As6BIn5 (Pm) by DFT-r2SCAN => optical reflectivity at a wavelength of 589 nm 37.19 %, refractive index n (λ = 589 nm) 3.791, optical constant k at λ = 589 nm 1.090, refractive index n (λ = 193 nm) 1.257, optical constant k at λ = 193 nm 2.486